Calculated properties

Compound, Space group, Functional, Mean atomic volume [Å³/atom]
Na₂CdSTe, "P3m1, No. 156", PET-OMat-S (machine-learned potential), 27.2
hafnium vanadium germanide (Hf₂VGe₂), "P4/mbm, No. 127", PET-OMat-S (machine-learned potential), 17.4
Ag4Cu3Ni2, C2/m, PET-OMat-S (machine-learned potential), 14.2
Nb₅W₄Al intermetallic, "P4/mmm, No. 123", PBEsol, 16.5